DFT results

[RPBE] unsaturated bond on a Si atom bonded to three other Si atoms, close to the interface of HfSiO4 on Si(001), 0.5 Å into the Si from interface 2, the lower (001) face of Si against HfSiO4, total charge 0, reaction: Si• + HCl → Si-Cl + H (remark: one path at one site in one model; a route with other bond changes is lower; the released atom ends up bonded, not free; not checked against measurements): E_TS relative to neutral DB + HCl(g) = 1.35 eV